{"formula": "Sr2YZrO6", "sg": "P21/c", "xc": "DFT (r2SCAN)", "calculated VBM–CBM gap [eV]": 0.0}
{"formula": "Nb3SeBr6Cl", "sg": "P3m1, No. 156", "xc": "r2SCAN+rVV10", "ab-plane effective electron mass [m_0]": 7.5, "electron effective mass along c [m_0]": 1.4}